{"formula": "gas-phase reaction HfCpCl3 + cyclo[NHSiH2NHSiH2] → Hf(cyclo[NSiH2NHSiH2])CpCl2 + HCl", "case": "second reactant: a molecular model of a silazane ring of two Si; surface modeled: silicon nitride", "xc": "ωB97X-D3(BJ)", "Hf-Cl distance (reacting bond in the first reactant) [Å]": 2.35, "Hf-Cl Mayer bond order (reacting bond in the first reactant)": 1.10, "Hirshfeld charge on the Hf in the first reactant [e]": 0.56}
{"formula": "gas-phase reaction HfCl4 + SiH3OSiOSiH3 → Hf(SiCl(OSiH3)2)Cl3", "case": "second reactant: a molecular model of a twofold Si, which is a silylene; surface modeled: silica", "xc": "ωB97X-D3(BJ)", "Hf-Cl distance (broken bond, in the product) [Å]": 3.80, "Hf-Cl Mayer bond order (broken bond, in the product)": 0.06, "Hf-Si distance (new bond in the product) [Å]": 2.68, "Hf-Si Mayer bond order (new bond in the product)": 0.91, "Si-Cl distance (new bond in the product) [Å]": 2.09, "Si-Cl Mayer bond order (new bond in the product)": 1.07}
{"formula": "gaseous HfCl4⁻", "case": "doublet, anion of: hafnium tetrachloride", "xc": "ωB97X-D3(BJ)", "Hf-Cl distance (center to ligand) [Å]": 2.415, "smallest Cl-Hf-Cl angle [degrees]": 96, "largest Cl-Hf-Cl angle [degrees]": 142}
{"formula": "gaseous HfCl(OMe)3", "case": "name: chlorotrimethoxohafnium", "xc": "ωB97X-D3(BJ)", "Hf-Cl distance [Å]": 2.384, "Hf-O distance (center to ligand) [Å]": 1.914, "Cl-Hf-O angle [degrees]": 109, "O-Hf-O angle [degrees]": 110}